First-principles data

* amorphous SiO2 of ordinary density, built by bond switching, one CO2 molecule, at one cell's bottleneck, in a ring of 7 Si and 7 O atoms, centred 2.5 Å from the nearest atom of the undisturbed glass, closest contact O to O 2.49 Å: transition-state theory on r2SCAN+rVV10 (remark: not checked against measurements; the glass is a bond-switching model; may hold only below about 10^4 Pa; uncertain by an order of magnitude or more; a real film may be far more permeable) log10 of that cell's dilute-gas permeability in mol/(m s Pa) at 25 °C -24.7
* InGaZnO₄ in a low-density amorphous state at 5.24 g/cm³, O atom (bonded to 2 In and 2 Zn; 2.55 Å from the defect) at interstitial H (charge -1; as H on metal; nearest metals In at 1.8 Å, Zn at 2.0 Å, Zn at 2.4 Å, Zn at 2.5 Å and In at 3.2 Å): LAK on r2SCAN geometries (remark: such values missed their lab check; a learned potential made the glass; usually not the lowest form at this charge) ¹⁷O quadrupolar coupling constant C_Q 2.11 MHz
* dissociation of adsorbed CCO into adsorbed C2 and O on Ir(111): harmonic transition-state theory on RPBE//rev-vdW-DF2 log10(kf/s⁻¹) at 200 °C -24.6, log10(kf/s⁻¹) at 300 °C -18.2, log10(kf/s⁻¹) at 400 °C -13.8, log10 of the reverse rate constant in s⁻¹ at 300 °C, per site at unit coverages -1.7
* amorphous 2:1:3 indium-gallium-zinc oxide, Zn atom (bonded to 4 O; 3.91 Å from the defect) at an O vacancy (charge 0; the missing O was bonded to 1 In, 2 Ga and 1 Zn; nearest metals Ga at 1.5 Å, In at 1.9 Å, Zn at 2.0 Å, Ga at 2.4 Å and In at 3.2 Å): LAK on r2SCAN geometries (remark: such values missed their lab check; a learned potential made the glass) zinc-67 quadrupolar coupling C_Q -29.7 MHz
* a-HfO₂ with an OH site density of 6.7 sites/nm², reaction C5H7O2* + H* → Hacac at a full inhibitor layer of acetylacetone (enol) (bound by Hacac + OH* → C5H7O2* + H2O; 3.3 per nm²), cell footprint 1.19 nm²: r2SCAN+rVV10 (remark: one patch of a glass that a learned potential made) H–O separation at the saddle point for the bond that forms 1.00 Å, dTS(O–H) of the bond cleaved in the reaction 1.83 Å, smallest of the 3 scissile oxygen–hafnium bond distances at the transition state 2.23 Å, longest oxygen–hafnium distance in the transition state among the 3 such bonds broken in the reaction 3.56 Å, minimum possible magnitude of the transition state's imaginary frequency 49 1/cm, ZPE correction to Ea -0.03 eV
* F–Kr pair (neutral atoms, isolated), most stable electronic state found, E = 0 for the dissociated atoms: scalar-relativistic r2SCAN (remark: not checked against measurements) interatomic potential at 0.45 Å 912.6 eV, interatomic potential at 0.5 Å 679.0 eV, interatomic potential at 0.6 Å 397.0 eV, interatomic potential at 0.7 Å 235.6 eV, interatomic potential at 0.8 Å 138.3 eV, interatomic potential at 0.9 Å 81.62 eV
* amorphous Si₃N₄ surface with 4.3 NH₂ nm⁻² and 4.3 NH nm⁻², reaction N-H* + HfCp2Me2 → N-Hf(C5H5)2Me* + CH4 (HfCp2Me2 = bis(cyclopentadienyl)dimethylhafnium) at a full inhibitor layer of acetic acid (bound by AcOH + NH2* → C2H3O2* + NH3; 4.3 per nm²), cell footprint 1.16 nm²: ωB97M-V//r2SCAN+rVV10 (remark: not checked against measurements; its edge-sharing tetrahedra may be unusually reactive; one patch of a glass that a learned potential made; the slab has a lower form) ΔE, separated reactants → adsorbed products 0.45 eV, reaction energy from the separated reactants to the separated products -0.73 eV
* p(2×2) asymmetric-dimer reconstruction of clean Si(100), C atom (in CH3In; bonded to 3 H and In) of reacted InMe3 (split into CH3In (on Si) and 2 × CH3 (on Si)), θ = 0.85 nm⁻²: HSE06 ΔSCF on r2SCAN+rVV10 geometries (remark: its lab check passed, but had no case like this; other products may be lower) C 1s BE (vs. E_vac of the adsorbate-free surface, one-point calibration to experiment) 288.63 eV